Simulation summary

HfZrO<sub>4</sub> (space group Pmn2<sub>1</sub>), -3% uniaxial deformation along [100] by DFT-PBEsol -> computed electronic band gap 2.7 eV
BeZn4Se4Te (space group Cm) by DFT-PBEsol -> modulus of rigidity (Hill average) 30.73 GPa, VRH Young's modulus 79.39 GPa, ν<sub>H</sub> 0.292, longitudinal wave velocity of the polycrystalline aggregate 4.419 km s⁻¹, v<sub>t</sub> (polycrystal) 2.397 km s⁻¹